First-principles data

Q: What does ωB97M-V/SMD//B3LYP-D4 give for the Si-Si bond-breaking attack of OH⁻(aq) on the SiH₂(OH)-Si(SiH₃)₃ cluster model of silicon (1 M etchant, 3 more waters treated explicitly, associative channel) (remark: this method missed its lab check)?
A: The Gibbs free energy of activation ΔG‡ at 25 °C for the greatest climb from the reactants or any previously reached minimum is 59.2 kJ/mol, the base-10 logarithm of the per-bond Eyring rate in s⁻¹ at 25 °C and an etchant concentration of 1 mol L⁻¹ is 2.4 and the log_10 of the per-bond second-order Eyring rate constant (M⁻¹ s⁻¹) at 25 °C in the dilute limit is 5.7.

Task: estimate the ωB97M-V/C-PCM//B3LYP-D4 result for the aqueous cleavage of the Si-O bond of Si(CH3)3-OSiH3 (a cluster model of a low-k organosilicate) by NH2O⁻ (3 further explicit waters, etchant at 1 mol/L, associative path) (remark: this method missed its lab check).
Answer: Gibbs free energy of activation ΔG‡ at 25 °C for the greatest climb from the reactants or any previously reached minimum 53.2 kJ/mol and base-10 logarithm of the per-bond Eyring rate in s⁻¹ at 25 °C and an etchant concentration of 1 mol L⁻¹ 3.5

Q: What does r²SCAN-D4/SMD//B3LYP-D4 give for the aqueous cleavage of the Si-Si bond of SiH2(OH)-SiH(SiH3)2 (a cluster model of silicon) by HF2⁻ (3 further explicit waters, etchant at 1 mol/L, associative path) (remark: this method missed its lab check)?
A: The Gibbs free energy of activation ΔG‡ at 25 °C for the greatest climb from the reactants or any previously reached minimum is 45.7 kJ/mol and the base-10 logarithm of the per-bond Eyring rate in s⁻¹ at 25 °C and an etchant concentration of 1 mol L⁻¹ is 4.8.

Q: What does PBE0-D3(BJ)/SMD//B3LYP-D4 give for the breaking of the Ta-O bond in a cluster model of Ta₂O₅, TaO(OH)₂-OTaO(OH)₂, on reaction with OH⁻ in the aqueous phase (3 additional explicit water molecules, 1 M etchant, hydrolysis) (remark: this method missed its lab check; the metal has fewer neighbors than in many solids, so may react far more easily than its film; the metal may hold too few waters; ωB97M-V's barriers on metals are below measured ones; forms with a further bridge, which can be much lower, were left out)?
A: The Gibbs free energy of activation ΔG‡ at 25 °C for the greatest climb from the reactants or any previously reached minimum is 63.6 kJ/mol and the base-10 logarithm of the per-bond Eyring rate in s⁻¹ at 25 °C and an etchant concentration of 1 mol L⁻¹ is 1.7.